r2SCAN run on W (Im-3m), under a constant hydrostatic tension of 2 GPa, in tension along [111], other stresses relaxed, stress and strain counted from the hydrostatic state finished: d(W–W) (most elongated W–W bond, tensile strain ε = 12.5%) = 3.092 Å, d(W–W) (most elongated W–W bond, tensile strain ε = 15%) = 3.161 Å, d(W–W) (most elongated W–W bond, tensile strain ε = 17.5%) = 3.229 Å, d(W–W) (most elongated W–W bond, tensile strain ε = 20%) = 3.298 Å, d(W–W) (most elongated W–W bond, tensile strain ε = 22.5%) = 3.367 Å, d(W–W) (most elongated W–W bond, tensile strain ε = 25%) = 3.435 Å